Simulation summary

crystal, space group, theory, result
Fr₂NiCl₆, "Fm-3m, cubic", DFT (PBEsol), lowest optical phonon frequency at Γ (imaginary shown as negative) 40.25 cm⁻¹; linear birefringence (e-ray index minus o-ray index) 0.000
CaZnSn, "F-43m, cubic", DFT (PBEsol), lowest optical phonon frequency at Γ (imaginary shown as negative) 154.2 cm⁻¹
ScNbP, "Pnma, orthorhombic", PET-OMat-S (machine-learned potential), lowest optical phonon frequency at Γ (imaginary shown as negative) 114.9 cm⁻¹
SrPtPdO₆, "P312, trigonal", DFT (PBEsol), lowest optical phonon frequency at Γ (imaginary shown as negative) 120.0 cm⁻¹